Sr₂La₂O₂S₃ (space group C2/m, #12) was studied in DFT (r2SCAN) (remark: doubtful), where its electron effective mass equals 0.93 m_e.
Within hybrid DFT (HSE06), Cs3Sc2AlSb3H3 (space group R3) is found to have an electron effective mass of 1.01 m_e.
Within optB88-vdW, SrZrSi2O7 (space group C2) is found to have an electron effective mass of 2.50 m_e.
Within mBJ, CsNaS (space group P4₂/mmc, #131) is found to have an electron effective mass of 0.52 m_e.
Within PBEsol+D3(BJ), Mg₂Ge₃O₈ (space group C2/m, #12) is found to have an electron effective mass of 0.33 m_e.
Au₃TaTe₄ (space group P4̄3m, #215) was studied in mBJ (remark: doubtful), where its electron effective mass equals 1.26 m_e.
Mg₃ZnSi₂O₈ (space group Cm, #8) was studied in DFT-PBEsol, where its electron effective mass equals 0.38 m_e.
Within DFT (r2SCAN), ordered Mg₀.₇₅Hg₀.₂₅Se (space group R3̄m, #166) is found to have an electron effective mass of 0.28 m_e.
Within AK13, Mg₂Sn₄Te₂SSe₃ (space group Cm, #8) (remark: doubtful) is found to have an electron effective mass of 0.32 m_e.
Li5InO4 (space group C2/m) was studied in DFT-PBEsol, where its electron effective mass equals 0.52 m_e.
Within WC, Na2Zn2PAs (space group P-6m2) is found to have an electron effective mass of 0.08 m_e.
Within DFT-PBEsol, Al₂S₂Se (space group Imm2, #44) is found to have an electron effective mass of 0.38 m_e.
Hf2Pt2GaSb (space group I-42d) was studied in DFT-PBEsol, where its electron effective mass equals 0.80 m_e.
CdGe₂O₅ (space group C2/c, #15) was studied in DFT (r2SCAN), where its electron effective mass equals 0.26 m_e.
MgCu₂GeTe₂Se₂ (space group Fmm2, #42) was studied in DFT (r2SCAN) (remark: doubtful: the gap is so narrow that the bands may be inverted), where its electron effective mass equals 0.08 m_e.
Within OFR2, ZrAuAl (space group F4̄3m, #216) is found to have an electron effective mass of 0.40 m_e.
Within TASK, GaAl₃SbAs₃ (space group P3m1, #156) is found to have an electron effective mass of 0.13 m_e.
Mg₂Cd₄S₃Se₃ (space group P3m1, #156) was studied in DFT (r2SCAN), where its electron effective mass equals 0.18 m_e.
Na₂YSbO₄ (space group P2/m, #10) was studied in DFT-PBEsol, where its electron effective mass equals 0.43 m_e.
ScSbSe₃ (space group P2₁/m, #11) was studied in DFT (r2SCAN), where its electron effective mass equals 0.57 m_e.
Within DFT (LDA), Li₄SO₃H₄ (space group Pm, #6) is found to have an electron effective mass of 0.52 m_e.
Within SOGGA, K₂AcLaO₄ (space group P2/m, #10) is found to have an electron effective mass of 0.47 m_e.
NaInI₄ (space group I4̄, #82) was studied in DFT-PBEsol (remark: doubtful: it relaxed to a cell whose proportions differ from the given one's by over 8%), where its electron effective mass equals 0.65 m_e.
Cs₂SrCaH₆ (space group Fm3̄m, #225) was studied in DFT (r2SCAN), where its electron effective mass equals 0.46 m_e.